Computed values

Compound & Symmetry & System & Functional & Remark & Result \\
\hline
Mg2GeO4 & Fd-3m & C substituting for O, 1 in 32 & r²SCAN & - & net spin moment of the cell 2 μB \\
Sc4AgAl3 & Pmmm & La substituting for Sc (next to 8 Al), 1 in 16 & GGA-PBEsol & - & density of states within about 0.4 eV of the Fermi level 0.704 states/eV per atom \\
monoclinic VTiO$_{4}$(010) surface & P2$_{1}$/m, #11 & 3.7 Å thin film & r²SCAN & - & magnetic moment 0.2 μB per atom \\
monoclinic In$_{2}$ZnAg$_{4}$(100) surface & C2/m, #12 & 11.6 Å thin film & r²SCAN & doubtful & density of states within about 0.2 eV of the Fermi level 0.411 states/eV per atom \\